First-principles data

## Ba4O9Sb2 (C2/c)
r²SCAN results
density: 6.29 g/cc
signed distance to the hull of all other phases (positive above): 40 meV per atom
E_coh: 5.03 eV atom⁻¹

## Al4Be15O21 (P31m), (10-10) surface
r²SCAN results
surface energy σ: 1.52 J m⁻²

## Fe8Nb3Sc (P3m1), double counting: fixed, bands: pbesol, kelvin: 600
PBEsol+DMFT at 600 K with a fixed double counting, paramagnetic results
E_g (DMFT, paramagnetic): 0.0 eV
effective mass enhancement from dynamical mean-field theory: 1.99
DMFT Sommerfeld coefficient per mole of formula units: 106.9 mJ/(mol K²)
largest PM-state long-lived site magnetic moment along one axis calculated with DMFT: 0.89 μ_B
largest instantaneous local magnetic moment along one axis from DMFT: 2.03 μ_B

## alpha-Ni2P2O7 (P21/c)
r2SCAN+U results
shear modulus: 67 GPa
Young's modulus (Y): 172 GPa

## Rh3Te8 (P2/m), reaction: uptake_S
the RPA on a reaction (on r2SCAN's orbitals) results
energy released on reaction with solid S (RPA): 0.10 eV per S atom

## O6TiVZr (Ama2)
r2SCAN+U results
average volume per atom: 11.1 Å3/atom

## KMnP (P63/mmc)
HSE06 results
theoretical band gap E_g: 1.45 eV

## Cr2S5Y2 (R-3m)
r2SCAN+rVV10 results
remark: the magnetic order is undecided
largest site-resolved magnetic moment: 3.16 μ_B
magnetization: 0.00 T
absolute spin polarisation at the Fermi level: 0.00 %
lowest energy among non-FM spin configurations, referenced to FM: -1 meV per magnetic atom